Ca2NiPd2 (Cmce), (010) surface, no spin / r²SCAN / work function Φ: 2.80 eV
defect chalcopyrite CdIn₂Te₄ / MPB, on r²SCAN with the gap of HSE06 / smallest centre-to-centre separation of a waveguide pair at λ = 1550 nm: 1284 nm
Sm3CuGeS7 (P63), (10-11) surface / r²SCAN / surface formation energy: 0.77 J m-2
Zr₈O₃N₂ (R-3m, #166) / Meep, on r²SCAN / extinction ratio of the wire-grid polariser at a wavelength of 248 nm: 27.0 dB / transmittance of the wire-grid polariser at a wavelength of 248 nm: 44 %